YSiGe (P-6m2, no. 187), P-6m2 site ordering, fraction of unlike pairs = 33% | r2SCAN | ρ: 5.140 g/cm3 | mean distance to the closest neighbouring atom: 2.668 Å | length of lattice vector a: 4.237 Å | c: 23.64 Å
TiSnPtS6 (P3m1, no. 156) | r2SCAN+rVV10 | ρ: 4.980 g/cm3 | mean distance to the closest neighbouring atom: 2.461 Å | length of lattice vector a: 3.546 Å | c: 16.96 Å | average of the 6 shortest interatomic distances from the Ti site: 2.454 Å
Ce2FeNiN (P4/mmm, no. 123) | PBEsol | ρ: 8.118 g/cm3 | mean distance to the closest neighbouring atom: 2.280 Å | length of lattice vector a: 4.877 Å | c: 3.515 Å | average of the 2 shortest interatomic distances from the Fe site: 1.758 Å
Ni5TiS2 (I4/mmm) | r2SCAN+rVV10 | ρ: 6.205 g/cm3 | mean distance to the closest neighbouring atom: 2.280 Å | length of lattice vector a: 3.556 Å | c: 17.16 Å | average of the 12 shortest interatomic distances from the Ti site: 2.521 Å
HfPt2P2 (P-3m1) | r2SCAN | ρ: 12.46 g/cm3 | mean distance to the closest neighbouring atom: 2.441 Å | length of lattice vector a: 4.044 Å | c: 5.937 Å | average of the 4 shortest interatomic distances from the Pt site: 2.392 Å
Ca3V2O7 (I4/mmm, no. 139) | r2SCAN | ρ: 4.083 g/cm3 | mean distance to the closest neighbouring atom: 2.013 Å | length of lattice vector a: 3.738 Å | c: 19.45 Å | average of the 6 shortest interatomic distances from the V site: 1.888 Å
In5AlN6 (P3m1, no. 156) | r2SCAN | ρ: 6.424 g/cm3 | mean distance to the closest neighbouring atom: 2.090 Å | length of lattice vector a: 3.461 Å | c: 17.07 Å | average of the 4 shortest interatomic distances from the N site: 2.126 Å
NaCl3 (R-3m), +1% uniaxial strain along [1-100] | PBEsol | ρ: 1.834 g/cm3 | mean distance to the closest neighbouring atom: 2.411 Å | min. Cl–1NN distance: 2.274 Å | longest Cl–X distance (X = first-shell neighbor): 2.274 Å | average transverse strain: -0.350 %
Ta5WNb6 (Immm, no. 71) | r2SCAN | ρ: 12.78 g/cm3 | mean distance to the closest neighbouring atom: 2.827 Å | length of lattice vector a: 4.644 Å | lattice parameter b: 6.594 Å | c: 13.97 Å | average of the 8 shortest interatomic distances from the Nb site: 2.851 Å
BiSbSe4 (C2/m, no. 12) | rev-vdW-DF2 | ρ: 6.657 g/cm3 | mean distance to the closest neighbouring atom: 2.814 Å | length of lattice vector a: 12.43 Å | lattice parameter b: 4.079 Å | c: 7.131 Å | angle β between the conventional lattice vectors a and c: 116.8 °
LuCuAl4Ge2 (R-3m, no. 166) | PBEsol | ρ: 5.634 g/cm3 | mean distance to the closest neighbouring atom: 2.525 Å | length of lattice vector a: 4.098 Å | c: 29.90 Å | average of the 6 shortest interatomic distances from the Lu site: 2.864 Å
CuAg2Se (C2/m, no. 12) | r2SCAN | ρ: 8.216 g/cm3 | mean distance to the closest neighbouring atom: 2.560 Å | length of lattice vector a: 6.042 Å | lattice parameter b: 11.98 Å | c: 4.383 Å | angle β between the conventional lattice vectors a and c: 114.1 °
Mn2Fe5Zn (I4/mmm, no. 139) | PBEsol (remark: doubtful) | ρ: 8.707 g/cm3 | mean distance to the closest neighbouring atom: 2.425 Å | length of lattice vector a: 3.516 Å | c: 14.02 Å | average of the 14 shortest interatomic distances from the Zn site: 2.654 Å
CoCu2Pt2Pd4 (Imm2, no. 44) | PBEsol | ρ: 13.54 g/cm3 | mean distance to the closest neighbouring atom: 2.604 Å | length of lattice vector a: 3.815 Å | lattice parameter b: 8.051 Å | c: 7.998 Å | average of the 12 shortest interatomic distances from the Co site: 2.646 Å
Y2Mn3OsSi4 (P-4m2) | PBEsol | ρ: 6.906 g/cm3 | mean distance to the closest neighbouring atom: 2.488 Å | length of lattice vector a: 3.901 Å | c: 10.19 Å | average of the 4 shortest interatomic distances from the Os site: 2.372 Å
Sb2S2Te (I4/mmm, no. 139) | r2SCAN | ρ: 5.630 g/cm3 | mean distance to the closest neighbouring atom: 2.856 Å | length of lattice vector a: 4.504 Å | c: 12.66 Å | average of the 4 shortest interatomic distances from the Sb site: 2.662 Å
Cs2PtTeO6 (P-3m1) | r2SCAN | ρ: 5.841 g/cm3 | mean distance to the closest neighbouring atom: 2.224 Å | length of lattice vector a: 6.429 Å | c: 5.436 Å | average of the 6 shortest interatomic distances from the Pt site: 2.048 Å
Ca5Cd4Sn (P4/mmm, no. 123) | r2SCAN | ρ: 4.595 g/cm3 | mean distance to the closest neighbouring atom: 3.296 Å | average of the 14 shortest interatomic distances from the Cd site: 3.519 Å
Na5HF4 (C2/m) | r2SCAN | ρ: 2.604 g/cm3 | mean distance to the closest neighbouring atom: 2.288 Å | length of lattice vector a: 10.81 Å | lattice parameter b: 3.260 Å | c: 7.983 Å | angle β between the conventional lattice vectors a and c: 119.5 °
YInC3N6 (Cm, no. 8) | r2SCAN | ρ: 3.978 g/cm3 | mean distance to the closest neighbouring atom: 1.406 Å | length of lattice vector a: 14.03 Å | lattice parameter b: 3.670 Å | c: 5.255 Å | angle β between the conventional lattice vectors a and c: 92.63 °
CaLu3Se4 (Cmmm, no. 65) | PBEsol | ρ: 8.288 g/cm3 | mean distance to the closest neighbouring atom: 2.789 Å | length of lattice vector a: 7.965 Å | lattice parameter b: 11.21 Å | c: 3.953 Å | average of the 6 shortest interatomic distances from the Lu site: 2.795 Å
Ru4Al (I4/m, no. 87) | PBEsol | ρ: 10.61 g/cm3 | mean distance to the closest neighbouring atom: 2.631 Å | length of lattice vector a: 5.992 Å | c: 3.760 Å | average of the 12 shortest interatomic distances from the Ru site: 2.670 Å
MoFe3 (Pm-3m, no. 221) | PBEsol | ρ: 9.702 g/cm3 | mean distance to the closest neighbouring atom: 2.517 Å | length of lattice vector a: 3.559 Å | average of the 12 shortest interatomic distances from the Mo site: 2.517 Å
Sn7C3 (Cm) | r2SCAN | ρ: 5.935 g/cm3 | mean distance to the closest neighbouring atom: 2.238 Å | length of lattice vector a: 16.33 Å | lattice parameter b: 3.525 Å | c: 10.98 Å | angle β between the conventional lattice vectors a and c: 129.9 °